Calculated properties

Pb4GeS2Se3 (space group #166), biaxially strained by -1% in the (11-20) plane by HISS → computed direct gap Eg,dir 0.774 eV
Ge2HgS2Te (space group #164) by MACE-MPA-0 (machine-learned potential) → E_form -0.08 eV/atom
Co3PtN (space group #115) by mBEEF (remark: not the ground state) → net spin moment 0.00 μB per atom
C30H15IN9 (space group P1), at 3 GPa by vdW-DF2 (remark: doubtful: the cell isn't fully relaxed) → computed band gap 0.00 eV